Simulation summary

compound; space group; method; remark; bulk modulus [GPa]
Rh₃Co₂Ru₂Ti; Pmm2; PET-OMat-S (machine-learned potential); -; 209
ZrTiPd; I4mm; EAM (force field); doubtful: it relaxed to a cell whose proportions differ from the given one's by over 8%; 142
LaIn₆; P4/nbm; DFT (PBEsol); -; 52
InGaCrAlO₆; R3; DFT (PBEsol); -; 208
Li₂TlAsS₄; I4̄2m; DFT-LDA; -; 37
YSc2N3; P4/nmm; MACE-MPA-0 (machine-learned potential); -; 182
Zr₃TiGe₂; Fmm2; MACE-MPA-0 (machine-learned potential); -; 112
Hf₂Ni₃CuAl₂; P3m1; PET-OMat-S (machine-learned potential); -; 145
Nb₄VMo₃Cr₁₆; P4̄3m; PET-OMat-S (machine-learned potential); -; 214
Cu2Ni3Ge2; R-3m; DFT (PBEsol); -; 165
RaCd2P2; P-3m1; PET-MAD-S 1.6 (machine-learned potential); -; 50
In₄PAsBi₂; Amm2; optPBE-vdW; -; 38
ZrSe₅; Cmcm; vdW-DF2; -; 23
RhNiGe; F-43m; PET-OMat-S (machine-learned potential); -; 164
Ag2Al2Se3Te; C2; PET-OMat-S (machine-learned potential); -; 48
Y₂CrMoCSi₂; Cm; PET-OMat-S (machine-learned potential); -; 136
MoWRu4Ni4; Amm2; MACE-MPA-0 (machine-learned potential); -; 257
Hf2ZnC; P63/mmc; PET-MAD-S 1.6 (machine-learned potential); -; 121
MgInBi; F4̄3m; SG4; -; 41
MgAl₂Se₂S₂; C2; r2SCAN meta-GGA; -; 45
H₃SBr; R3m; HSE06+D3; -; 13
RbLiWO₄; I4̄; DFT (PBEsol); -; 21
Zn₃CdSSe₂Te; Ima2; Stillinger-Weber (force field); -; 72
Pb₂HgO₂Cl₂; C2/m; DFT (PBEsol); -; 31